Computed values

I41/amd TiO2 (anatase) as a freestanding (001) slab 6 cation layers thick (clean surface) was studied in LDA on r²SCAN+rVV10 geometries (remark: not checked against measurements; these methods wrongly put other TiO2 phases below rutile), where its excess energy over the rutile-type (P42/mnm) bulk crystal equals 357.9 meV per cation and its bulk energy of the corresponding polymorph with respect to rutile (P42/mnm) equals -35.8 meV per cation.